DFT results

## HZO [No. 88]
PBEsol results
energy per atom referenced to the P21 structure: 34.60 meV per atom

## KNbCl6 [F-43m]
MS2 results
remark: doubtful: it includes the strain energy of another functional's geometry
energy per atom referenced to the P21 structure: 2.46 meV per atom

## zinc blende SiGe
PBE results
energy per atom referenced to the P21 structure: 6.54 meV per atom